Simulation summary

Within PET-OMAD-S (machine-learned potential), MoRu₃ (Pmmn, #59) is found to have an energy relative to the P63/mmc structure of 22.33 meV/atom.
Within HSE06, Sc₂GeTe (R3m, #160) (remark: doubtful: it includes the strain energy of another functional's geometry) is found to have an energy relative to the P63/mmc structure of 99.33 meV/atom.
SnCu (P6/mmm, #191) was studied in PET-OMat-S (machine-learned potential), where its energy relative to the P63/mmc structure equals 55.82 meV/atom.
Within RPA@r2SCAN, SrPtAs (I4₁md, #109) is found to have an energy relative to the P63/mmc structure of -5.04 meV/atom.
Within WC, RhAl₃ (Pmmn, #59) (remark: doubtful: it includes the strain energy of another functional's geometry) is found to have an energy relative to the P63/mmc structure of 67.84 meV/atom.
AuSn (Pm-3m, #221) was studied in r2SCAN-L (remark: doubtful: it includes the strain energy of another functional's geometry), where its energy relative to the P63/mmc structure equals 154.6 meV/atom.
Within LDA, Ti₂InN (R3m, #160) (remark: doubtful: it includes the strain energy of another functional's geometry) is found to have an energy relative to the P63/mmc structure of 25.41 meV/atom.
Within r2SCAN, MgCN₂ (Pnma, #62) is found to have an energy relative to the P63/mmc structure of 29.57 meV/atom.
β-YAl₃ (R-3m, #166) was studied in PET-OMat-S (machine-learned potential), where its energy relative to the P63/mmc structure equals 0.24 meV/atom.